| Crystal | Space group | Method | Mixing energy relative to Ba₂MgAs₂ and Sr₂MgAs₂ in the Cmc21 structure [meV/atom] |
|---|---|---|---|
| ordered Ba₁.₅Sr₀.₅MgAs₂ | Cm, #8 | LDA | -6.716 |